| Formula | Symmetry | Case | Method | Remark | Result |
|---|---|---|---|---|---|
| RuTi | Pm-3m | Co on Ru's site, rich limits set by the pure elements or spontaneous vacancies, ignoring other compounds | r²SCAN | not checked against measurements | defect formation energy of dissolved Co, Ru-rich chemical potentials, bulk Co reference 1.01 eV; defect formation energy of dissolved Co, Ti-rich chemical potentials, bulk Co reference -0.68 eV |
| borophosphosilicate glass with three B and two P to 14 Si (modelled as Si28B6P4O75) | - | one CH4 molecule, at one cell's lowest site, centred 2.91 Å from the nearest atom of the undisturbed glass, closest contact H to O 2.40 Å | r2SCAN on r2SCAN+rVV10 geometries | not checked against measurements; the glass is a bond-switching model | solution energy (relative to the free gas, negative if bound) -0.04 eV |
| an extra Ru atom in amorphous Zn2SiO4 | - | charge +3, Fermi level at mid-gap, mean over cells' lowest sites | r2SCAN+rVV10 on r2SCAN geometries | not checked against measurements; a learned potential made the glass | solution energy relative to bulk Ru 2.22 eV; solution energy with a gas-phase Ru atom as reference -4.45 eV |
| an extra Mo atom in amorphous Ru80P20 | - | relaxed from the largest voids, mean over sites | r²SCAN | not checked against measurements; a learned potential made the glass | solution energy relative to bulk Mo 0.32 eV; E_sol at the saddle point of the easiest hop, referenced to bulk Mo 1.79 eV |
| amorphous GeS2 | - | one Ar atom, at one cell's lowest site, centred 3.77 Å from the nearest atom of the undisturbed glass, closest contact Ar to S 3.76 Å | PBE0-D3(BJ) on r2SCAN+rVV10 geometries | not checked against measurements; a learned potential made the glass | solution energy (relative to the free gas, negative if bound) -0.24 eV |
| amorphous sp²-bonded BN | - | one Ne atom, at one cell's lowest site, centred 3.11 Å from the nearest atom of the undisturbed glass, closest contact Ne to B 3.11 Å | PBE0-D3(BJ) on r2SCAN+rVV10 geometries | not checked against measurements; the glass is a bond-switching model | solution energy (relative to the free gas, negative if bound) -0.11 eV |
| wolfram | #223 | Ru_W, energetically preferred site among the inequivalent ones | optB86b-vdW on r2SCAN geometries | not checked against measurements | solution energy of Ru relative to bulk Ru -0.01 eV |
| phosphosilicate glass with one P to eight Si (modelled as Si32P4O74) | - | one NH3 molecule, at one cell's lowest site, centred 2.22 Å from the nearest atom of the undisturbed glass, closest contact H to O 1.91 Å | r2SCAN on r2SCAN+rVV10 geometries | not checked against measurements; the glass is a bond-switching model | solution energy (relative to the free gas, negative if bound) -0.51 eV |
| NiAl | Pm-3m | N trapped at a vacancy of Al, N next to 2 Ni and 3 Al, one Ni atom moved from its own site to a site of Al, including the vacancy's formation, N taken from N2 gas, removed Al referred to the pure element | RPBE on rescaled r2SCAN geometries | not checked against measurements | solution energy without ZPE correction 2.85 eV; E_sol incl. r2SCAN ZPE 2.87 eV |
| MoC | P-6m2 | Co on C's site | PBEsol on r2SCAN geometries | not checked against measurements | Co impurity formation energy, referenced to bulk Co and diamond 4.92 eV |
| niobium subnitride | #162 | Ru_N, lowest-energy inequivalent site, rich limits bounded by the elemental phases or spontaneous vacancy formation, competing compounds not considered | r²SCAN | not checked against measurements | defect formation energy of dissolved Ru, Nb-rich chemical potentials, bulk Ru reference 3.80 eV; defect formation energy of dissolved Ru, N-rich chemical potentials, bulk Ru reference 6.95 eV |
| cobalt monoaluminide | #221 | Cl bound to the Al vacancy, Cl adjacent to 8 Co and 1 Al, including the cost of creating the Al vacancy, relative to gas-phase Cl2 and pure aluminum | PBEsol on rescaled r2SCAN geometries | not checked against measurements; run without spin, though r2SCAN would give the crystal moments | solution energy without ZPE correction 4.53 eV; E_sol incl. r2SCAN ZPE 4.56 eV |